amorphous InGaZnO4 of low density (5.53 g/cm³), O atom (bonded to 2 In and 2 Zn at 1.96 to 2.15 Å), defect-free, quenched sample 6 by LAK on r²SCAN geometries (remark: such values missed their lab check; a learned potential made the glass; the sign means little, as η is near 1) => ¹⁷O quadrupolar coupling constant C_Q -2.35 MHz